First-principles data

LiYSe2 in P4/mmm | MN15-L | computed smallest direct gap 0.637 eV
Sr2MnTeO6 in Fm-3m | PET-OMat-S (machine-learned potential) (remark: not the ground state; without LO-TO splitting) | highest zone-center phonon frequency 677 cm⁻¹
SrSbAs in P3m1 | WC | density of states within about 0.2 eV of the Fermi level 0.227 states/eV per atom
wurtzite ZnS in P63mc, +1.5% shear strain between [0001] and [1-100] | Stillinger-Weber (force field) | energy relative to the unstrained cell 0.284 meV/atom | shear stress 0.309 GPa
MgMnCu<sub>4</sub>Si<sub>2</sub>S<sub>8</sub> in Pm | PBEsol | net magnetic moment 0.31 μB per atom
MnIr<sub>2</sub> in Cmmm, uniaxial strain ε = +3.6% along [010] | r²SCAN+rVV10 | computed band gap 0.00 eV
Hg<sub>2</sub>Zn<sub>4</sub>S<sub>3</sub>Se<sub>3</sub> in P3m1, uniaxial strain ε = -2% along [0001] | vdW-DF3-opt2 | energy relative to the unstrained cell 2.760 meV/atom | uniaxial stress, positive in tension -1.717 GPa
Ir6Pb5Ge in R32 | PBEsol | density of states within about 0.4 eV of the Fermi level 0.490 states/eV per atom | shear modulus (Hill average) 46.77 GPa | Young's modulus (Hill average) 126.9 GPa | highest zone-centre vibration of the computed cell 211.7 cm⁻¹ | energy of mixing from IrPb and IrGe in the P63/mmc structure 7.543 meV/atom | Poisson's ratio (Hill average) 0.357
Pb<sub>2</sub>CdI<sub>6</sub> in P-31m | rVV10 | elastic constant C13 11.74 GPa | elastic constant C33 23.30 GPa | elastic constant C44 6.56 GPa | Poisson's ratio (Hill average) 0.316
scheelite-type CaZnF<sub>4</sub> | HSE06+BSE | binding energy of the lowest direct exciton 1.604 eV | energy of the lowest bright exciton 6.252 eV | refractive index at 589 nm with excitons 1.528 [experiment: refractive index 1.455 (at 589 nm, least principal value)]
VGe in P2<sub>1</sub>3 | optB88-vdW | formation energy -0.13 eV per atom
2H delafossite YCuO<sub>2</sub> | WC | volume 15.1 Å³ per atom
TiAgIn in P6<sub>3</sub>/mmc | LDA | formation energy -0.10 eV per atom
NiSnO<sub>2</sub> in P6<sub>3</sub>/mmc | HSE06 (remark: not the ground state) | computed band gap 0.00 eV
SnGe3 in R3m | HSE06 | density of states within about 0.2 eV of the Fermi level 0.019 states/eV per atom
Ti<sub>2</sub>NbB<sub>2</sub> in P4/mbm | r²SCAN | formation energy -0.61 eV per atom
CsYTe<sub>2</sub> in P6<sub>3</sub>/mmc | PET-MAD-S 1.6 (machine-learned potential) | volume 39.5 Å³ per atom
Cd<sub>5</sub>MgSTe<sub>5</sub> in P3m1 | PET-OMat-S (machine-learned potential) | bulk modulus 36 GPa
FeRhCoSi in F-43m, uniaxial strain ε = +1% along [001] | SCAN+rVV10 | net magnetic moment 1.38 μB per atom
Ti<sub>2</sub>SiGe in P2/m | OFR2 | formation energy -0.48 eV per atom
2H-niobium diselenide in P6<sub>3</sub>/mmc | BEEF-vdW | formation energy -0.82 eV per atom
NaLiHgF<sub>6</sub> in P312 | LDA (remark: without LO-TO splitting) | highest zone-center phonon frequency 459 cm⁻¹
Cd<sub>4</sub>Zn<sub>2</sub>Se<sub>5</sub>Te in P3m1, P = 0.5 GPa | HISS+SOC | volume 27.3 Å³ per atom
GaAlB<sub>2</sub>P<sub>4</sub> in Amm2 | HSE06 (remark: without LO-TO splitting) | highest zone-center phonon frequency 696 cm⁻¹
CsLiS in P6<sub>3</sub>/mmc | PBEsol | volume 26.8 Å³ per atom
TiMnPt<sub>2</sub> in I4/mmm | PBEsol | lowest optical phonon at the zone centre (negative if imaginary) 104.4 cm⁻¹
ZrNbGaC in P-6m2 | PBEsol+DMFT | computed band gap 0.00 eV
Cd2PAt in I-42d | r²SCAN-L | formation energy -0.40 eV per atom
NaHf<sub>2</sub>N<sub>3</sub> in P-3m1 | PBEsol | volume 12.5 Å³ per atom
Sc<sub>3</sub>As<sub>2</sub>S in P-3m1, (0001) biaxial strain, ε = +2.4% | MS0 | density of states within about 0.2 eV of the Fermi level 0.300 states/eV per atom | energy relative to the unstrained cell 10.36 meV/atom | mean in-plane stress, positive in tension 3.883 GPa
YCuOTe in P4/nmm | PET-OMAD-S (machine-learned potential) | volume 18.1 Å³ per atom
Y<sub>2</sub>In<sub>2</sub>AlN<sub>5</sub> in R-3m | r²SCAN | computed band gap 1.87 eV